Simulation summary

L10 martensite Ni2FeGa by r²SCAN => volumetric mass density 8.65 g/cc, energy relative to competing phases 24 meV per atom, cohesive energy of the solid 4.44 eV atom⁻¹, DOS(EF) 1.09 per eV per atom
yttrium hexaboride (YB6) (space group Pm-3m) by GGA-PBE => volumetric mass density 3.71 g/cc, energy relative to competing phases 33 meV per atom, cohesive energy of the solid 6.36 eV atom⁻¹, DOS(EF) 0.12 per eV per atom [expt.: density = 3.72 g/cm³ (cubic, theoretical density)]
TeSe2 (space group C2/m) by r2SCAN+D4 => volumetric mass density 5.53 g/cc, energy relative to competing phases 25 meV per atom
K2TlRhF6 (space group R3) by GGA-PBEsol => volumetric mass density 4.85 g/cc
CrFe2As (space group Cmcm) by r²SCAN => volumetric mass density 7.17 g/cc, energy relative to competing phases 59 meV per atom, cohesive energy of the solid 4.06 eV atom⁻¹, DOS(EF) 0.57 per eV per atom
CsLaF4 (space group P4/mmm) by r2SCAN+rVV10 => volumetric mass density 4.96 g/cc, cohesive energy of the solid 5.43 eV atom⁻¹
ThCoIrSi2 (space group P4/nmm), non-spin-polarized by r²SCAN => volumetric mass density 10.84 g/cc, cohesive energy of the solid 6.31 eV atom⁻¹, DOS(EF) 0.838 per eV per atom
anti-Th3P4-type Gd4Sb3 by r²SCAN => volumetric mass density 8.18 g/cc, energy relative to competing phases -26 meV per atom, cohesive energy of the solid 4.62 eV atom⁻¹, DOS(EF) 0.15 per eV per atom
CsOsO3F3 (space group R3) by r2SCAN+rVV10 => volumetric mass density 5.31 g/cc, energy relative to competing phases -62 meV per atom, cohesive energy of the solid 4.46 eV atom⁻¹
K2AgCuF6 (space group P4/mmm) by r²SCAN => volumetric mass density 4.12 g/cc, energy relative to competing phases 14 meV per atom, cohesive energy of the solid 3.60 eV atom⁻¹, DOS(EF) 0.11 per eV per atom
LuTh2SbO4 (space group P4/mmm) by r²SCAN => volumetric mass density 9.70 g/cc, energy relative to competing phases 51 meV per atom, cohesive energy of the solid 7.16 eV atom⁻¹
Ba2YOsO6 (space group Fm-3m) by r²SCAN => volumetric mass density 7.36 g/cc, energy relative to competing phases -105 meV per atom, cohesive energy of the solid 6.11 eV atom⁻¹